{"formula": "Cl at the Σ3 STGB (boundary plane (111), tilt axis [1-10]) in bcc Mo", "case": "1.45 solute atoms per nm²", "xc": "RPBE", "remark": "the same calculation in r2SCAN missed its lab check", "strongest-binding-site segregation energy, relative to the most stable site in bulk Mo (negative if bound) [eV]": -1.62}